First-principles data

According to r²SCAN, the molybdenum manganese germanide Mo2Mn3Ge3 (space group P63/mcm, #193) has an energy change from FM to the most stable non-FM ordering of 21 meV per magnetic atom.

According to r²SCAN+U, Ni2O3 (nickel sesquioxide) (space group R-3, #148) has an energy change from FM to the most stable non-FM ordering of 4 meV per magnetic atom.

According to r²SCAN, Li5Zn2Ni3In5O15 (space group C2) has an energy change from FM to the most stable non-FM ordering of -34 meV per magnetic atom.

At the r²SCAN+U level, Na3CaFe2(PO4)3 (space group R-3c, #167) shows an energy change from FM to the most stable non-FM ordering of -4 meV per magnetic atom.

According to r²SCAN+U, the cadmium manganese oxide Cd3MnO4 (space group I4/mmm, #139) has an energy change from FM to the most stable non-FM ordering of -19 meV per magnetic atom.

According to r²SCAN, La2NiRuO6 (space group P21/c) has an energy change from FM to the most stable non-FM ordering of -11 meV per magnetic atom.

According to r²SCAN+U, the calcium iron osmium oxide Ca2FeOsO6 (space group P21/c, #14) has an energy change from FM to the most stable non-FM ordering of -239 meV per magnetic atom.

At the r²SCAN+U level, the manganese palladium oxide MnPdO4 (space group P21212, #18) shows an energy change from FM to the most stable non-FM ordering of -16 meV per magnetic atom.

According to r²SCAN+U, the calcium cobalt oxide CaCo5O10 (space group C2/c, #15) has an energy change from FM to the most stable non-FM ordering of -16 meV per magnetic atom.

At the r²SCAN+U level, CuRuO2 (space group P21/m) shows an energy change from FM to the most stable non-FM ordering of -1 meV per magnetic atom.

According to r²SCAN+U, the manganese vanadium oxide MnV5O12 (space group P1, #1) has an energy change from FM to the most stable non-FM ordering of 7 meV per magnetic atom.

At the r²SCAN+U level, NiTe2O5 (space group P-1, #2) shows an energy change from FM to the most stable non-FM ordering of -7.3 meV per magnetic atom.

At the r²SCAN+U level, the lanthanum chromium oxide LaCr3O6 (space group Cmcm, #63) shows an energy change from FM to the most stable non-FM ordering of -41 meV per magnetic atom.

At the HSE level, Ag5Mn4Ga5CrTe15 (space group Cm, #8) (remark: the magnetic order is undecided) shows an energy change from FM to the most stable non-FM ordering of -22 meV per magnetic atom.

At the r²SCAN+U level, Tl3Cu2V2O8 (space group P-1) shows an energy change from FM to the most stable non-FM ordering of -2 meV per magnetic atom.

According to r²SCAN+U, BiNiO3 (bismuth nickelate) (space group Pnma, #62) has an energy change from FM to the most stable non-FM ordering of -14 meV per magnetic atom.

At the r²SCAN level, ferberite (iron tungstate) shows an energy change from FM to the most stable non-FM ordering of -18 meV per magnetic atom.

According to r²SCAN, the silver manganese selenide AgMnSe2 (space group R3m, #160) has an energy change from FM to the most stable non-FM ordering of 40 meV per magnetic atom.

At the r²SCAN level, the cobalt chromium oxide Co4Cr2O9 (space group P-3c1, #165) shows an energy change from FM to the most stable non-FM ordering of -78 meV per magnetic atom.

At the r²SCAN level, MgSc3CrZr3N8 (space group R-3m) (remark: the magnetic order is undecided) shows an energy change from FM to the most stable non-FM ordering of -2 meV per magnetic atom.

At the r²SCAN level, GdB3O6 (gadolinium metaborate) (space group Cc, #9) shows an energy change from FM to the most stable non-FM ordering of -1 meV per magnetic atom.

At the r²SCAN+U level, W4SiO12 (space group C2/c, #15) shows an energy change from FM to the most stable non-FM ordering of -20 meV per magnetic atom.